{"compound": "aminated monoclinic HfO2(001), with 3.8 bridging NH2 and 3.8 bridging OH per nm², then modified (added HCl: 5.7 per nm²)", "system": "recoil ejection of NH4 from the surface, kick to the intact NH₄ along the outward normal, no covalent anchoring, N sitting 0.54 Å lower than the highest atom, cell area 1.06 nm², 0 K", "method": "r2SCAN molecular dynamics", "remark": "not checked against measurements", "outward kinetic energy left to the NH3(ClH) once it has escaped (estimated after a recoil of 1.216 eV) [eV]": 0.11, "outward kinetic energy left to the NH3(ClH) once it has escaped (estimated after a recoil of 1.677 eV) [eV]": 0.26, "outward kinetic energy left to the NH3(ClH) once it has escaped (estimated after a recoil of 2.312 eV) [eV]": 0.41, "outward kinetic energy left to the NH3(ClH) once it has escaped (estimated after a recoil of 2.864 eV) [eV]": 0.54, "outward kinetic energy left to the NH3(ClH) once it has escaped (estimated after a recoil of 3.188 eV) [eV]": 0.62, "outward kinetic energy left to the NH4 once it has escaped (estimated after a recoil of 6.728 eV) [eV]": 0.33}